With r²SCAN, we obtain for the (112̄0) facet of Cs₂PbGe (cesium lead germanide) (R3, #146) (remark: may be polar) a surface energy per unit area of 0.24 J/m^2.

Calculations on the (011̄2) facet of Zr₃N₂ (zirconium nitride) (R3̄c, #167) with r²SCAN yield a surface energy per unit area of 2.00 J/m^2.

Calculations on the (011̄1) facet of Nb₄CN₃ (P3m1, #156) with PBEsol yield a surface energy per unit area of 2.09 J/m^2.

Calculations on the (10-11) surface of Ti3NbB3O13 (R3) with r²SCAN yield a surface energy per unit area of 0.83 J/m^2.